Computed values

We ran MACE-MPA-0 (machine-learned potential) on BaNi2Si2N (space group I4/mmm) (remark: without LO-TO splitting) and found that its highest phonon wavenumber at q = 0 (without LO–TO splitting) is 670 cm^-1.
When delta′-NbN (space group P63/mmc) (uniaxially strained by -0.8% along [0001]) is calculated with HSE06 hybrid DFT (remark: without LO-TO splitting), the highest phonon wavenumber at q = 0 (without LO–TO splitting) is 702 cm^-1.
We ran SevenNet-l3i5 (machine-learned potential) on MgHfCoGa (space group F-43m) and found that its heat of formation is -0.24 eV atom⁻¹.
We ran GGA-PBEsol on SrNiAlGe2 (space group I4mm) (remark: without LO-TO splitting) and found that its highest phonon wavenumber at q = 0 (without LO–TO splitting) is 307 cm^-1.
When ZnIn2TiO6 (space group R3) (uniaxially strained by -1.5% along [0001]) is calculated with r2SCAN meta-GGA, the strain-induced change in total energy is 1.239 meV atom⁻¹ and the uniaxial normal stress (compression negative) is -2.342 GPa.
When AgAuAl2O4 (space group P-6m2) is calculated with PBEsol+D3 (remark: without LO-TO splitting), the highest phonon wavenumber at q = 0 (without LO–TO splitting) is 796 cm^-1.
We ran r2SCAN meta-GGA on Ta2Ru6AlZn3 (space group I4mm) and found that its heat of formation is -0.35 eV atom⁻¹.
We ran r2SCAN meta-GGA on SrZrSO6 (space group P312) ([11-20], [0001] shear strain component = +3.6%) and found that its strain-induced change in total energy is 2.076 meV atom⁻¹ and its shearing stress is 1.377 GPa.
We ran HSE06 hybrid DFT on Ta5Hg (space group P4/mmm) (lattice parameters set to Zr5Hg values) and found that its mean density of states in a window of roughly ±0.2 eV centred on E_F is 0.768 states/eV per atom.
We ran HSE06+D3(BJ) on PtSSe (space group R-3m) and found that its computed smallest direct gap is 1.277 eV.
When LaHfNbO6 (space group P-31c) ((0001) biaxial strain, ε = +0.5%) is calculated with SevenNet-l3i5+D3(BJ) (machine-learned potential), the mean atomic volume is 14.4 Å³/atom.
When BaPdInAl2 (space group I4mm) is calculated with GGA-PBEsol, the bulk elastic modulus is 64 GPa.